{"compound": "tetragonal MoRu₂Si", "space_group": "P4/mmm, No. 123", "method": "DFT (r2SCAN)", "volume [Å³/atom]": 13.4}